First-principles data

optB88-vdW//r2SCAN+rVV10 predicts that the reaction [C3H7O]* + HfCl4 → Cl* + [C3H7O]HfCl3 at a full inhibitor layer of isopropanol (bound by iPrOH + OH* → C3H7O* + H2O; 5.0 per nm²) on amorphous HfO2 with 6.7 OH per nm² (1.19 nm² cell) (remark: not checked against measurements; one patch of a glass that a learned potential made; other bonds change too; the top may be a constrained point on the way into the layer) has a ΔETS (vs. separated reactants) of 0.43 eV.